DFT results

Q: What does vdW-DF-cx give for Sr2AlTaO6 (P4/mmm, tetragonal) ([100] axis strained uniaxially by +1%)?
A: The calculated smallest direct gap is 1.661 eV.

Q: What does PBE give for TiNbO4 (Pca21, orthorhombic) (-1.2% biaxial strain parallel to (100))?
A: The lattice constant a is 9.556 Å, the lattice constant b is 5.264 Å, the lattice constant c is 5.558 Å, the density is 4.865 g/cm³, the mean distance to the nearest neighbour is 1.938 Å and the shortest distance from Ti to its first shell of neighbours is 1.915 Å.

Task: estimate the PBE+D3(BJ) result for CdZnP2S6 (C2, monoclinic) (remark: doubtful).
Answer: hole mass (harmonic mean over directions) 0.840 m_e

Q: What does PBE give for In3NPAs (P3m1) (+4.5% biaxial strain in the (0001) plane)?
A: The lattice constant a is 4.226 Å, the lattice constant c is 9.803 Å, the density is 5.086 g/cm³, the mean distance to the nearest neighbour is 2.437 Å, the shortest distance from In to its first shell of neighbours is 2.185 Å and the longest distance from In to its first shell of neighbours is 2.675 Å.